Computed values

1. Zr$_{2}$N$_{2}$O in I4/mmm: PBEsol bulk modulus K 157 GPa
2. Sn$_{2}$Pb$_{7}$Si in Cm: PET-OMAD-S (machine-learned potential) bulk modulus K 34 GPa
3. V$_{4}$C$_{2}$GaSn in P$\bar{6}$m2: MACE-MPA-0 (machine-learned potential) bulk modulus K 164 GPa
4. LiBa$_{2}$RuO$_{6}$ in I4/mmm, fixed LiSr$_{2}$RuO$_{6}$ cell: PBEsol bulk modulus K 146 GPa
5. TaCu in Pm-3m: PET-OMat-S (machine-learned potential) bulk modulus K 185 GPa
6. Ba2NiPdO6 in R3: PET-OMat-S (machine-learned potential) bulk modulus K 76 GPa
7. TaPd2Cu in Fmmm: MACE-MPA-0 (machine-learned potential) bulk modulus K 196 GPa
8. SiSn in P6$_{3}$mc: HSE06 bulk modulus K 65 GPa